Computed values

Within LAK on r2SCAN geometries, an O atom (bonded to 1 In, 1 Ga and 2 Zn; 3.36 Å from the defect) (the higher in coupling of 2 such) at an O vacancy (charge 0; the missing O was bonded to 2 In and 1 Zn; nearest metals Zn at 1.7 Å, In at 1.9 Å, In at 2.4 Å, Zn at 2.9 Å and Zn at 3.1 Å) in amorphous InGaZnO4 (cooled at 270 K/ps) (remark: such values missed their lab check; a learned potential made the glass) is found to have a ¹⁷O quadrupolar coupling constant C_Q of 4.93 MHz.